Computed values

Calculations on Ta2Sb in P4/nmm with r2SCAN+rVV10 yield a rigidity modulus of 45 GPa and a tensile modulus of 111 GPa.
With r²SCAN, we obtain for BaLa5Hf12N18 in C2/m, monoclinic a rigidity modulus of 141 GPa and a tensile modulus of 342 GPa.
Calculations on CaPbMgWO6 in P21, monoclinic with r2SCAN+rVV10 yield a density ρ of 7.60 g/cm³, a formation energy with respect to competing phases of 13 meV/atom and a cohesive energy (E_coh) of 5.86 eV per atom.
Calculations on Cs2NiPd29S4 in P1, triclinic with r²SCAN yield a rigidity modulus of 30 GPa and a tensile modulus of 78 GPa.